Crystal, Symmetry, System, Method, Remark, Result
rhombohedral cobalt palladium germanide CoPdGe₄, "R-3m, #166", "neutral H in an interstitial position (Hᵢ), cell size N_atoms = 24", DFT (PBEsol), doubtful: it relaxed to a cell whose proportions differ from the given one's by over 8%, density of states within about 0.4 eV of the Fermi energy 0.368 states/eV per atom
monoclinic TiAu₄ intermetallic, "C2/m, #12", "Co substituting for Ti (Co_{Ti}), on 1 of 6 sublattice sites", DFT (PBEsol), -, density of states within about 0.4 eV of the Fermi energy 0.558 states/eV per atom; electron spin polarization in an energy window around EF -16.35 %; net spin magnetic moment per cell 2.605 μB; largest local magnetic moment (spin contribution) 1.943 μB
monoclinic BaIrO3, C2/m, -, DFT (PBEsol), -, density of states within about 0.4 eV of the Fermi energy 0.487 states/eV per atom; electron spin polarization in an energy window around EF -9.75 %; largest local magnetic moment (spin contribution) 0.445 μB
TiV3Rh4, I4/mmm, -, DFT (PBEsol), -, density of states within about 0.4 eV of the Fermi energy 1.171 states/eV per atom
rhombohedral As₃PS₃Y₈, "R-3m, #166", "neutral H in an interstitial position (Hᵢ), cell size N_atoms = 30", DFT (PBEsol), -, density of states within about 0.4 eV of the Fermi energy 0.357 states/eV per atom
hexagonal titanium iron phosphide TiFeP, "P-62m, #189", -, rSCAN, -, density of states within about 0.4 eV of the Fermi energy 0.670 states/eV per atom
orthorhombic Y₅Ga₂Sn intermetallic, "Fmmm, #69", "neutral Ga-site vacancy (V_{Ga}), cell size N_atoms = 32", r²SCAN+D3(BJ)+SOC, -, density of states within about 0.4 eV of the Fermi energy 0.935 states/eV per atom
tetragonal zirconium niobium tantalum germanide ZrNbTa₂Ge₂, "P4mm, #99", -, GAM, -, density of states within about 0.4 eV of the Fermi energy 0.487 states/eV per atom
Ti3NbMn4, Pmmm, -, DFT (PBEsol), "doubtful: the average over energy may be far from the value at the Fermi level itself, and can even change the other way", density of states within about 0.4 eV of the Fermi energy 1.031 states/eV per atom
hexagonal Hf₅Sn₃ intermetallic, "P6₃/mcm, #193", "Zr substituting for Hf (Zr_{Hf}) (8-fold site), on 1 of 20 sublattice sites", r2SCAN meta-GGA, -, density of states within about 0.4 eV of the Fermi energy 0.550 states/eV per atom
trigonal Ir₃Rh₅Co₈ intermetallic, "P3m1, #156", "Fe substituting for Co (Fe_{Co}) (site 8 of 8), 12.5% Fe substitution", DFT-LDA, -, density of states within about 0.4 eV of the Fermi energy 1.331 states/eV per atom; electron spin polarization in an energy window around EF -13.12 %; net spin magnetic moment per cell 14.55 μB; largest local magnetic moment (spin contribution) 2.400 μB
hexagonal BaAgBi intermetallic, "P-6m2, #187", "neutral Bi-site vacancy (V_{Bi}), cell size N_atoms = 24", rev-vdW-DF2, -, density of states within about 0.4 eV of the Fermi energy 0.353 states/eV per atom
tetragonal YHfIr₂ intermetallic, "P4/mmm, #123", -, r2SCAN meta-GGA, -, density of states within about 0.4 eV of the Fermi energy 0.594 states/eV per atom
hexagonal C₂Hf₄SeSn, "P-6m2, #187", "S substituting for Se (S_{Se}), on 1 of 4 sublattice sites", r2SCAN meta-GGA, -, density of states within about 0.4 eV of the Fermi energy 0.281 states/eV per atom
orthorhombic scandium monogermanide (ScGe), "Cmcm, #63", -, DFT-LDA, -, density of states within about 0.4 eV of the Fermi energy 0.508 states/eV per atom
tetragonal N₄OTi₈, "P-4m2, #115", "neutral Ti-site vacancy (V_{Ti}) (next to 3 N and 1 O), cell size N_atoms = 26", mTASK, "doubtful: the average over energy may be far from the value at the Fermi level itself, and can even change the other way", density of states within about 0.4 eV of the Fermi energy 0.485 states/eV per atom
tetragonal Ti₈AgAuGa₆ intermetallic, "I4/mmm, #139", -, DFT-LDA, -, density of states within about 0.4 eV of the Fermi energy 0.844 states/eV per atom
trigonal niobium disilicide (NbSi₂), "P3₁12, #151", -, DFT (PBEsol), -, density of states within about 0.4 eV of the Fermi energy 0.327 states/eV per atom
rhombohedral yttrium tin carbide Y₂SnC, "R-3m, #166", -, r²SCAN+SOC, -, density of states within about 0.4 eV of the Fermi energy 0.274 states/eV per atom
A15 AuNb₃, -, "Pt substituting for Nb (Pt_{Nb}), on 1 of 24 sublattice sites", r2SCAN meta-GGA, -, density of states within about 0.4 eV of the Fermi energy 1.013 states/eV per atom
rhombohedral Rh₂Cu₂Zn₃ intermetallic, "R-3m, #166", -, r2SCAN meta-GGA, -, density of states within about 0.4 eV of the Fermi energy 0.466 states/eV per atom
cubic Mg₄Bi₃ intermetallic, "I-43d, #220", "neutral Mg-site vacancy (V_{Mg}), cell size N_atoms = 28", r²SCAN+SOC, -, density of states within about 0.4 eV of the Fermi energy 0.445 states/eV per atom
Y4IrSi7, P-6m2, middle pair, optB88-vdW, doubtful, density of states within about 0.4 eV of the Fermi energy 0.363 states/eV per atom
tetragonal Mg₂RuPt₉ intermetallic, "P4/mmm, #123", "Au substituting for Pt (Au_{Pt}) (site 3 of 4), on 1 of 18 sublattice sites", HSE12, -, density of states within about 0.4 eV of the Fermi energy 0.483 states/eV per atom
orthorhombic Mg₅Rh₂Pt intermetallic, "Pbam, #55", "neutral Rh antisite on the Pt site (Rh_{Pt}), cell size N_atoms = 32", HISS, -, density of states within about 0.4 eV of the Fermi energy 0.276 states/eV per atom
Mg2IrCuO6, R3, "Ni substituting for Cu, 1 in 4", r2SCAN meta-GGA, "doubtful: the cells may be in different spin or electronic states, so their differences needn't come from the stated change", density of states within about 0.4 eV of the Fermi energy 0.348 states/eV per atom
triclinic TaRu₅Al₄ intermetallic, "P-1, #2", "neutral Ru-site vacancy (V_{Ru}) (next to 6 Al, 6 Ru and 2 Ta), cell size N_atoms = 30", HSE06 hybrid DFT, -, density of states within about 0.4 eV of the Fermi energy 0.322 states/eV per atom
Mn2CoGa, F-43m, "As substituting for Ga, 1 in 8", r2SCAN meta-GGA, -, density of states within about 0.4 eV of the Fermi energy 0.335 states/eV per atom; electron spin polarization in an energy window around EF 22.23 %; net spin magnetic moment per cell 66 μB; largest local magnetic moment (spin contribution) 3.734 μB
tetragonal Mg₉InGa₂ intermetallic, "P4/mmm, #123", "Ge substituting for Ga (Ge_{Ga}), 25% Ge substitution", HLE17, -, density of states within about 0.4 eV of the Fermi energy 0.389 states/eV per atom
tetragonal Sc₂HfPd₉ intermetallic, "P4/mmm, #123", "neutral Pd-site vacancy (V_{Pd}) (site 3 of 4), cell size N_atoms = 24", DFT (PBEsol), -, density of states within about 0.4 eV of the Fermi energy 0.477 states/eV per atom
orthorhombic AuCuAl intermetallic, "Ama2, #40", "Pd substituting for Au (Pd_{Au}), on 1 of 12 sublattice sites", DFT (PBEsol), -, density of states within about 0.4 eV of the Fermi energy 0.272 states/eV per atom
tetragonal V₂Rh₂In intermetallic, "I4/mmm, #139", -, r2SCAN meta-GGA, "doubtful: the average over energy may be far from the value at the Fermi level itself, and can even change the other way", density of states within about 0.4 eV of the Fermi energy 0.747 states/eV per atom